We ran DFT (PBE) on the (11-20) surface of B2 N1 P1 (No. 160) (8.7-Å-thick slab) and found that its electron affinity is 4.58 eV. When Pd substituting for Rh in RhCoAl2 (P4/mmm) (25% Pd) is calculated with vdW-DF2, the DOS near EF (about ±0.4 eV) is 0.382 states/eV per atom, the spin polarization near EF is 20.57 %, the net spin magnetic moment per cell is 1.716 Bohr magnetons and the maximum atom-resolved spin moment is 0.466 Bohr magnetons. We ran SevenNet-0 (machine-learned potential) on the (001) surface of tantalum niobium silicide (Ta2NbSi6) (No. 21) (13.1-Å-thick slab) and found that its surface energy σ is 1.56 J/m². When the (110) surface of intermetallic RuCuAl2 (No. 123) (8.6-Å-thick slab) is calculated with BLYP (remark: doubtful), the DOS near EF (about ±0.2 eV) is 0.402 states/eV per atom. We ran DFT (PBEsol) on the (100) surface of nickel palladium silicide (NiPdSi2) (No. 31) (6.8-Å-thick slab) and found that its surface energy σ is 1.80 J/m². When C1 Cr1 Hf2 N2 (No. 156) is calculated with hybrid DFT (HSE06), the maximum atom-resolved spin moment is 2.190 Bohr magnetons. We ran DFT (PBEsol) on the (001) surface of manganous sulfide (MnS) (No. 225) (9.9-Å-thick slab) (remark: not the ground state) and found that its DOS near EF (about ±0.2 eV) is 0.661 states/eV per atom, its spin polarization near EF is -12.75 % and its maximum atom-resolved spin moment is 3.975 Bohr magnetons. When C1 Ge1 Mg1 S1 (No. 25) is calculated with PBE+D3, the V/N is 16.9 Å3/atom. When Pb3 S1 Se1 Sn2 Te3 (No. 5) is calculated with DFT-LDA, the E_f is -0.37 eV atom⁻¹. When the (100) surface of ordered PbS0.5Se0.5 (No. 129) (6.4-Å-thick slab) is calculated with DFT (r2SCAN), the mean nearest-neighbour distance is 2.699 Å, the distance between the top and bottom atomic planes of the slab is 4.230 Å and the minimum interatomic distance is 2.507 Å. We ran PW91 on marcasite iron ditelluride (remark: doubtful: the gap is so narrow that the bands may be crossed or inverted) and found that its calculated E_gap is 0.10 eV. In the lab, it shows a band gap of 0.92 eV (marcasite, polycrystal, thermal gap, from data above 600 K). We ran DFT (PBE) on neutral Cu at an interstitial site in lanthanum scandium indium nitride (La3Sc2InN6) (No. 156) (36-atom host supercell, chemical potentials taken from the elemental phases) and found that its E_form is 2.20 eV. When a neutral N vacancy (next to 4 Al and 2 Sc) in ordered Sc0.5Al0.5N (No. 12) (32-atom host supercell, chemical potentials taken from the elemental phases) is calculated with PET-OMat-S (machine-learned potential), the E_form is 3.60 eV. We ran DFT (PBE) on a neutral Mg vacancy in ordered Mg0.5Zn0.5O (No. 166) (32-atom host supercell, chemical potentials taken from the elemental phases) and found that its E_form is 7.33 eV. When Ge3Sb2Se2STe3 (Cm) is calculated with SCAN, the electron band mass is 0.14 m_e. When Zn substituting for Al in PbAl2S4 (Cccm) (1 in 8) is calculated with DFT (PBE), the calculated maximum gap around the Fermi energy is 2.528 eV and the calculated E_LUMO − E_HOMO is 0.000 eV. We ran TPSS on the (010) surface of Al1 B1 N2 (No. 26) (5.0-Å-thick slab) and found that its electron affinity is 3.15 eV. When alpha-MoB2 (P6/mmm) is calculated with DFT (r2SCAN), the a is 3.020 Å, the lattice constant c is 3.327 Å, the ρ is 7.431 g/cm³, the mean nearest-neighbour distance is 1.966 Å and the minimum interatomic distance is 1.744 Å. In experiments on MoB2 (P6/mmm), a = 3.05 Å (AlB2 (C32) type, boron-deficient, near 70 at.% B, X-ray diffraction) and the density is 7780 kg/m³ (AlB2 type). When a substitutional Cu impurity at the Pb site in lead nickel tin sulfide (PbNi3SnS2) (No. 166) (substitution level 1/4) is calculated with DFT (PBE) (remark: doubtful), the DOS near EF (about ±0.4 eV) is 0.521 states/eV per atom. We ran DFT (r2SCAN) on hafnium titanium niobium silicide (HfTi2NbSi8) (No. 6) and found that its a is 7.123 Å, its cell length b is 3.592 Å and its lattice constant c is 7.195 Å. When a sheet of Pt4SSe7 is calculated with DFT (PBE) (remark: doubtful), the electron affinity is 4.30 eV. We ran revPBE+D3(BJ) on a nanosheet of cupric selenide (CuSe) (No. 129) (2-layer-thick film) and found that its work function Φ is 5.31 eV. We ran DFT (r2SCAN) on the (100) surface of T′-lanthanum copper oxide (5.9-Å-thick slab) (remark: doubtful: it includes the strain energy of another functional's geometry) and found that its surface energy σ is 1.14 J/m². When the (11-20) surface of gallium aluminum arsenide (Ga2AlAs3) (No. 156) (8.1-Å-thick slab) is calculated with DFT (r2SCAN), the electron affinity is 3.98 eV. When the (010) surface of ordered Ta0.5Nb0.5As0.5P0.5 (No. 44) (10.2-Å-thick slab) is calculated with DFT (r2SCAN), the mean nearest-neighbour distance is 2.523 Å, the distance between the top and bottom atomic planes of the slab is 8.813 Å and the minimum interatomic distance is 2.465 Å. We ran DFT-LDA on the (010) surface of BaZn2As2 (Pnma) (4.2 Å film) and found that its surface energy σ is 0.75 J/m². When the (001) surface of C54 TiSi2 (Fddd) (4.3 Å film) is calculated with DFT (PBE), the work function Φ is 4.01 eV. Experimentally, TiSi2 (Fddd) has a work function of 4 eV. When the (110) surface of Fe3Si (Fm-3m) (7.9 Å film) is calculated with DFT (PBEsol), the DOS near EF (about ±0.2 eV) is 0.936 states/eV per atom, the spin polarization near EF is -35.04 % and the maximum atom-resolved spin moment is 2.628 Bohr magnetons. We ran DFT (PBE) on a substitutional N impurity at the O site (4-fold site) in cubic pyrochlore lead pyrotantalate (substitution level 1/28) and found that its a is 10.81 Å, its average of the 4 shortest interatomic distances from the doping site is 2.308 Å and its change in cell volume per atom is -0.114 %. When Ge1 Ni1 Pt1 Si1 (No. 11) is calculated with DFT (PBE), the E_f is -0.48 eV atom⁻¹. When ordered Sn0.875Ge0.125 (No. 215) is calculated with PBE+D3(BJ), the DOS near EF (about ±0.4 eV) is 0.101 states/eV per atom. We ran DFT (PBEsol) on the (11-20) surface of ordered AlSb0.5P0.5 (No. 160) (4.1-Å-thick slab) and found that its electron affinity is 3.77 eV.